ScRhIr6 [Fm-3m, no. 225] by r²SCAN → elastic stiffness C11 499 GPa, elastic stiffness C12 214 GPa, elastic stiffness C44 228 GPa
Ba4Bi5As2 [P2/m, no. 10] by r2SCAN+rVV10 → elastic stiffness C44 21.2 GPa, elastic stiffness C55 3.6 GPa, elastic stiffness C66 19.8 GPa, elastic stiffness C15 -1.2 GPa, elastic stiffness C25 2.3 GPa, elastic stiffness C35 -1.0 GPa
Eu2Pb [Pnma] by r²SCAN → elastic stiffness C11 26.7 GPa, elastic stiffness C12 21.2 GPa, elastic stiffness C13 7.7 GPa, elastic stiffness C22 58.9 GPa, elastic stiffness C23 34.0 GPa, elastic stiffness C33 50.1 GPa
Sr4P [Fdd2, no. 43] by r2SCAN+rVV10 → elastic stiffness C11 44.2 GPa, elastic stiffness C12 5.5 GPa, elastic stiffness C13 8.4 GPa, elastic stiffness C22 37.2 GPa, elastic stiffness C23 12.7 GPa, elastic stiffness C33 32.7 GPa